Simulation summary

Within r²SCAN, Ca2Ti3O8 in C2/m, #12 is found to have a mean on site force constant (Ca) of 140 N/m, a mean on site force constant (Ti) of 339 N/m and a mean on site force constant (O) of 205 N/m.